Calculated properties

compound & case & theory & remark & result \\
\hline
interstitial O in amorphous Ga-Zn oxide (Ga:Zn = 5:1) & at a site where it rests at charge 0 as a peroxide ion, with O bonded to Ga at 2.00 Å, Zn at 2.32 Å, and O bonded to Ga at 1.89 Å, Ga at 1.93 Å & DFT-r2SCAN & a learned potential made the glass; not checked against measurements, and a related check on crystals missed; one site in one model & (0/-2) defect level above the top of the valence band 0.59 eV \\
zinc-blende gallium phosphide & substitutional Pd impurity at the Ga site, in its lowest form at each charge & DFT-r2SCAN & the spin is unsure; not checked against measurements & (-1/-2) defect level above the top of the valence band 1.20 eV; pressure coefficient of the (-1/-2) transition level relative to the valence band maximum 4 meV/GPa; d[E$_C$ − ε(-1/-2)]/dP -23 meV/GPa \\